First-principles data

LaYAl2O6 (R32)
functional: MACE-MPA-0 (machine-learned potential)
remark: doubtful: the cell and its end members may not have kept one structure
energy of mixing from YAlO3 and LaAlO3 in the R-3c structure: 8.202 meV/atom